Calculated properties

Within HSE06-D3(BJ)//r²SCAN+rVV10, the reaction N-H* + MoCl5 → N-MoCl4* + HCl on AlN(0001) slab in which three of every four top aluminum atoms carry NH<sub>2</sub> and the fourth carries NH<sub>3</sub> (surface cell area 1.00 nm²) (remark: r2SCAN+rVV10 missed its lab check on barriers; a lower path may exist; a proton moves first, over the path's highest saddle; the polar slab has an unscreened field) is found to have a transition-state energy of a proton's move on adsorption (relative to the separated reactants) of -0.24 eV.